Simulation summary

When interstitial Ag in hexagonal La2O3 in P-3m1 is calculated with r²SCAN with HSE06 band edges (remark: a lower state may be missing; such peaks were too low in GaN), the emission peak energy for radiative hole capture in charge state -1 is 2.68 eV.